Task: estimate the rev-vdW-DF2 result for an ordered monolayer of the phosphonic acid C10H6F17O3P (R-PO(OH)2 → RPO3H* + ½ H2, R = 1H,1H,2H,2H-perfluorodecyl) on unmodified molybdenum (110) (grafting density 2.38 molecules/nm², 1 per simulation cell).
Answer: tail gauche bond count 0 per cell, average number of bonds anchoring the adsorbate to the surface 3 per molecule and mean bonding distance between oxygen in the molecule and molybdenum in the surface 2.22 Å

Task: estimate the rev-vdW-DF2 result for an ordered monolayer of the phosphonic acid C12H27O3P (R-PO(OH)2 → RPO3* + H2, R = dodecyl) on unmodified tantalum (110) (grafting density 3.72 molecules/nm², 2 per simulation cell).
Answer: tail gauche bond count 0 per cell, average number of bonds anchoring the adsorbate to the surface 4.5 per molecule and mean bonding distance between oxygen in the molecule and tantalum in the surface 2.23 Å

Task: estimate the rev-vdW-DF2 result for an ordered monolayer of the thiol C11H24OS (R-SH → RS* + H*, R = 11-hydroxyundecyl, H* on a surface anion) on clean α-Al₂O₃(0001) surface (grafting density 2.56 molecules/nm², 1 per simulation cell).
Answer: tail gauche bond count 0 per cell, average number of bonds anchoring the adsorbate to the surface 1 per molecule and bond length between the molecule's anchoring S atom and the substrate Al 2.21 Å

Q: What does rev-vdW-DF2 give for an ordered monolayer of the thiol C4H10S (R-SH → RS* + ½ H2, R = butyl) on unmodified cobalt (0001) (grafting density 5.44 molecules/nm², 2 per simulation cell)?
A: The tail gauche bond count is 0 per cell, the average number of bonds anchoring the adsorbate to the surface is 3 per molecule and the mean bonding distance between sulfur in the molecule and cobalt in the surface is 2.35 Å.